Computed values

cubic yttrium oxide, Sn dopant on an Y site, Wyckoff 8a site, 6-fold coordinated by O, mean neighbour distance 2.28 Å by r2SCAN with HSE06 band edges (remark: a charge may not be stable; the carriers may be the host's own; this method missed its lab check) → lowest stable charge -3 e
biaxially strained (+1.5%) GaN(0001) with H termination outside the reaction site, reaction CH3* + H* → CH4(g) (recombinative desorption) at two neighbouring top atoms (Ga-CH3 and Ga-H), 75% H coverage of the top-layer atoms, lateral cell area 1.08 nm² by r2SCAN+rVV10 → Bader charge of the reacting H atom at the transition state 0.08 e, Bader charge of the reacting C atom at the transition state -0.43 e
α-cristobalite SiO2(101) slab terminated by 4.9 single Si–OH groups per nm² of surface, etch step (*O)2(*S)SiF + HF(g) → (*O)2SiF2 + *SH (HF breaking the Si-S back bond; S in place of one of the site's O neighbours), lateral cell size: 1.63 nm² by r2SCAN+rVV10 → change in the cell's outward dipole (with the products adsorbed, from the surface before the step) 0.10 e Å
Si on Ti's site in amorphous TiSi, mean over sites by PBEsol on r2SCAN geometries (remark: not checked against measurements; a learned potential made the glass; some hops differ from the host atom's; sites were chosen for an easy hop of the host's atom) → binding energy to a neighbouring Ti vacancy (positive if they attract) -0.23 eV, activation energy of the vacancy hop relative to Ti's own (barrier difference less binding) -0.29 eV
an isolated pair of neutral Ga and Rh atoms, lowest electronic state found, relative to the separate atoms by scalar-relativistic PBE0 (remark: not checked against measurements) → interaction energy (1.3 Å apart) 35.28 eV, interaction energy (1.4 Å apart) 20.74 eV, interaction energy (1.5 Å apart) 11.56 eV, interaction energy (1.6 Å apart) 5.781 eV, interaction energy (1.8 Å apart) -0.020 eV, interaction energy (2 Å apart) -1.980 eV
0.25 ML O(fcc)/Ir(111)-(2×2), surface O atom (bonded to 2 Ir, and to Ru of the adsorbate; 0.4 Å above the adsorbate-free surface's top heavy atom) beside the adsorbed product of the step RuCp2 → Ru(C5H5)* + C5H5*, adsorbed at a surface density of 0.98 × 10¹⁴ per cm² by PBEsol ΔSCF on r2SCAN+rVV10 geometries (remark: its lab check passed, but had no case like this; the product may have lower forms) → core-level O 1s binding energy (from the Fermi level, calibrated to one measured line) 530.20 eV
B3C2Nb4 (Cmcm), structure optimized with r2SCAN, axes chosen so that b > a > c by DFT (r2SCAN) → ballistic conductance per area (across the (111) plane) 0.414 ×10¹⁵ S/m²
diamond cubic Si (Fd-3m), Se on Si's site next to a vacancy of Si, charge 0, spin 1, about C3v symmetry, nucleus: Si with 3 Si at 2.35 to 2.37 Å, with the most spin, mean of 3 alike by DD-PBE0 on HSE06 geometries (remark: the ground state is unsure) → net spin on the atom (in its Voronoi cell) 0.354 electrons
TiN(111), with a full layer of NH in the places of the next N, reaction N-H* + N-TiCl3* → (N)2TiCl2* + HCl (later ligand exchange; following N-H* + TiCl4 → N-TiCl3* + HCl; the grafted Ti is bonded to one N and two NH of the surface), 0.93 nm² cell by RPBE//r2SCAN+rVV10 (remark: r2SCAN+rVV10 missed its lab check on barriers) → activation barrier (from an intermediate) 0.48 eV, reverse barrier (from an intermediate) 0.25 eV, overall barrier (largest rise from any state to a later one, desorption included) 0.48 eV
a-InGaZnO4 (cooling rate 3 K/ps), O atom (bonded to 2 Ga and 1 Zn; 2.81 Å from the defect) at an O vacancy holding two H (charge +2; as one H on metal and a hydroxyl; the missing O was bonded to 1 In, 1 Ga and 2 Zn; nearest metals Ga at 1.9 Å, Zn at 2.1 Å, Zn at 2.5 Å, In at 2.6 Å and Ga at 3.5 Å) by LAK on r2SCAN geometries (remark: such values missed their lab check; a learned potential made the glass; includes a lasting rearrangement of the glass) → quadrupole coupling C_Q of ¹⁷O 3.60 MHz
gas-phase reaction e + WOBr4 → WOBr3 + Br⁺ + 2e by PBE0-D3(BJ)//ωB97X-D3(BJ) (remark: not checked against measurements) → thermochemical threshold energy at 0 K 13.93 eV
wurtzite AlN with 33.3% Y on the cation sublattice, (0001) film, ε_xx = ε_yy = -2%, single SQS cell (Al32Y16N48) by DFT (r2SCAN) (remark: not checked against measurements) → longitudinal sound speed along c at open circuit 8.21 km/s